Computed values

crystal & symmetry & case & functional & result \\
\hline
HfTi$_{2}$N$_{3}$ & P-1 & - & HSE06 & density of states within about 0.4 eV of the Fermi energy 0.332 states/eV per atom \\
La$_{4}$Te$_{7}$ & Cmm2 & substitutional bromine impurity at the tellurium site (BrTe) (5-fold site), 1 in every 21 substituted & PBEsol & density of states within about 0.4 eV of the Fermi energy 0.192 states/eV per atom \\
Zr$_{2}$NiAu$_{3}$Al$_{2}$ & P3m1 & - & HSE06 & density of states within about 0.4 eV of the Fermi energy 0.345 states/eV per atom; G$_{H}$ 64.91 GPa; isotropic Young's modulus in the Voigt–Reuss–Hill (VRH) scheme 170.3 GPa; elastic tensor component C$_{11}$ 237.9 GPa; elastic tensor component C$_{12}$ 115.9 GPa; elastic tensor component C$_{13}$ 92.64 GPa \\
NdRu4Sb12 & Im-3, No. 204 & - & PBEsol & density of states within about 0.4 eV of the Fermi energy 0.819 states/eV per atom; spin polarization near E$_{F}$ 32.01 %; highest spin magnetic moment among all atomic sites 3.163 Bohr magnetons \\
IrInO$_{4}$ & P2$_{1}$/c & substitutional chlorine impurity at the oxygen site (ClO) (next to 2 In and 1 Ir), 1 in every 16 substituted & r2SCAN & density of states within about 0.4 eV of the Fermi energy 0.448 states/eV per atom \\
Pt$_{3}$S$_{4}$ & Pm-3n & - & r2SCAN-L & density of states within about 0.4 eV of the Fermi energy 1.131 states/eV per atom \\
Ru$_{3}$Ir$_{2}$Cu$_{2}$Al$_{3}$ & P-1 & neutral antisite ruthenium on the iridium sublattice (RuIr), 30-atom host supercell & optB88-vdW & density of states within about 0.4 eV of the Fermi energy 0.922 states/eV per atom \\
AgInSbS$_{4}$ & Imma & substitutional phosphorus impurity at the sulfur site (PS) (next to 1 Ag, 1 In and 2 Sb), 1 in every 16 substituted & LDA & density of states within about 0.4 eV of the Fermi energy 0.289 states/eV per atom \\
PtPdNi4 & F-43m & neutral H interstitial, 24-atom cell & r2SCAN+rVV10 & density of states within about 0.4 eV of the Fermi energy 1.274 states/eV per atom; spin polarization near E$_{F}$ -71.98 %; net μ$_{spin}$ per cell 12.46 Bohr magnetons; highest spin magnetic moment among all atomic sites 0.780 Bohr magnetons \\
Pd$_{2}$CuAs & Fm-3m & neutral antisite palladium on the arsenic sublattice (PdAs), 32-atom host supercell & HSE06 & density of states within about 0.4 eV of the Fermi energy 0.365 states/eV per atom \\
Zr$_{4}$Ru$_{7}$Si$_{6}$ & Im-3m & neutral ruthenium vacancy (VRu) (12-fold site), 34-atom host supercell & N12 & density of states within about 0.4 eV of the Fermi energy 0.649 states/eV per atom \\
CuAl2-type Ta$_{2}$Ni & - & substitutional tin impurity at the tantalum site (SnTa), 1 in every 16 substituted & HSEsol & density of states within about 0.4 eV of the Fermi energy 0.626 states/eV per atom \\
MgScCu$_{4}$ & F-43m & neutral antisite scandium on the magnesium sublattice (ScMg), 48-atom host supercell & PBEsol & density of states within about 0.4 eV of the Fermi energy 0.562 states/eV per atom \\
La$_{3}$Ag$_{2}$Al$_{7}$ & R-3m & - & HSE06 & density of states within about 0.4 eV of the Fermi energy 0.328 states/eV per atom \\
Nb$_{2}$CN & P-6m2 & substitutional oxygen impurity at the nitrogen site (ON) (site 2 of 2), 1 in every 12 substituted & r2SCAN+D3(BJ)-ATM & density of states within about 0.4 eV of the Fermi energy 0.421 states/eV per atom \\
Ti3VCN3 & R3m & O substituting for N (site 2 of 3), 1 in 12 & HSE06 & density of states within about 0.4 eV of the Fermi energy 0.295 states/eV per atom \\